First-principles data

[PBE] (110) NbCoPb surface (F4̄3m, no. 216), film thickness 6.3 Å: work function = 4.0 eV
[PBE] FeTi2S2Se2 (C2/m), (010) surface, 8.4 Å film (remark: doubtful): work function = 4.7 eV
[r2SCAN] (112̄0) Ru₄Co₃ surface (R3̄m, no. 166), film thickness 6.5 Å (remark: doubtful): work function = 4.5 eV
[r2SCAN] (010) ordered NbAs₀.₅P₀.₅ surface (Imm2, no. 44), film thickness 8.5 Å: work function = 4.6 eV
[r2SCAN] (110) CsCl-type cobalt aluminide surface, film thickness 8.0 Å: work function = 4.9 eV
[PBE] CrNiTe₂, thin (112̄0)-oriented layer, ca. 8 Å thick, outermost tellurium exchanged for sulfur (remark: doubtful): work function = 5.0 eV
[PW91] GeSe, Tl substituting for Ge in a sheet, 25% Tl (remark: doubtful): work function = 4.4 eV
[r2SCAN] BiSbTe3, Pb substituting for Bi in a sheet, 1 in 4: work function = 5.2 eV